First-principles data

Compound, Case, Functional, Remark, Zn 2p binding energy relative to the average for zinc in the defect-free film [eV]
a-InGaZnO4 at a low density of 4.75 g/cm³, "Zn atom (neighbours O at 1.81, 1.86 and 2.03 Å; nearest metal In at 3.13 Å; 2.93 Å from the defect) at an O vacancy (charge +2; the missing O was bonded to 2 In, 1 Ga and 1 Zn; nearest metals Ga at 2.1 Å, In at 2.2 Å, In at 2.7 Å, Zn at 2.9 Å and Ga at 3.1 Å)", r2SCAN ΔSCF, "not checked against measurements; a learned potential made the glass; includes a lasting rearrangement of the glass; without the cell's charged background, about 0.2 eV higher per unit of positive charge", 0.85